First-principles data

Crystal & Symmetry & Case & Functional & Result & measured \\
\hline
orthorhombic Ca$_2$Ni$_2$Zn & Immm & lattice fixed to that of Ca$_2$MgNi$_2$ & PBEsol & lowest Γ-point phonon frequency excluding acoustic modes (imaginary reported as negative) 67.23 cm^-1 & - \\
K2SrOsO6 & Fm-3m & - & PBEsol & lowest Γ-point phonon frequency excluding acoustic modes (imaginary reported as negative) -67.23 cm^-1 & - \\
tetragonal Al$_2$MoPt & P4/mmm & - & PBEsol & lowest Γ-point phonon frequency excluding acoustic modes (imaginary reported as negative) 110.5 cm^-1 & - \\
orthorhombic ordered Sc$_{0.5}$In$_{0.5}$N & Pmmn & under uniaxial strain of -2% in the [001] direction & PBEsol & lowest Γ-point phonon frequency excluding acoustic modes (imaginary reported as negative) 119.5 cm^-1; direction-averaged lattice contribution to the thermal conductivity at 300 K 12.56 W m⁻¹ K⁻¹; isotopically pure lattice thermal conductivity κ$_{pure}$ at 300 K, averaged over x, y and z 12.57 W m⁻¹ K⁻¹ & - \\
rhombohedral BiSc$_2$Se & R$\bar{3}$m & - & rev-vdW-DF2 & lowest Γ-point phonon frequency excluding acoustic modes (imaginary reported as negative) 116.1 cm^-1 & - \\
monoclinic O$_6$SrW$_2$ & C2/m & (001) plane strained biaxially by -1.5%, remaining dimensions unchanged & PBEsol & lowest Γ-point phonon frequency excluding acoustic modes (imaginary reported as negative) 108.0 cm^-1 & - \\
Cu3N & Pm-3m & +1.5% biaxial strain in the (001) plane & r2SCAN & lowest Γ-point phonon frequency excluding acoustic modes (imaginary reported as negative) 90.37 cm^-1 & - \\
orthorhombic AlNbTa & Imma & - & HSE06 & lowest Γ-point phonon frequency excluding acoustic modes (imaginary reported as negative) 53.87 cm^-1 & - \\
orthorhombic ordered Ba$_{0.5}$Ca$_{0.5}$InN & Imma & lattice fixed to that of BaSrIn$_2$N$_2$ & r2SCAN & lowest Γ-point phonon frequency excluding acoustic modes (imaginary reported as negative) -111.8 cm^-1 & - \\
rhombohedral HfS$_6$Sn$_2$ & R$\bar{3}$ & at p = 1.5 GPa & HSE06+D3(BJ) & lowest Γ-point phonon frequency excluding acoustic modes (imaginary reported as negative) 39.42 cm^-1 & - \\
BaTiO3 & Amm2 & +3.38% shear strain between [100] and [001] & r2SCAN & lowest Γ-point phonon frequency excluding acoustic modes (imaginary reported as negative) 162.2 cm^-1; mean electronic dielectric constant ε$_∞$ 5.212; n$_∞$ (orientational average) 2.283 & unstrained BaTiO3 (P4mm): electronic permittivity = 5.76 (square of refractive index); unstrained BaTiO3 (orthorhombic, Amm2): refractive index = 2.395 (at 589 nm, least principal value) \\
triclinic Br$_2$I$_4$InNa$_2$Sc & P$\bar{1}$ & - & SevenNet-l3i5 (machine-learned potential) & lowest Γ-point phonon frequency excluding acoustic modes (imaginary reported as negative) 29.99 cm^-1 & - \\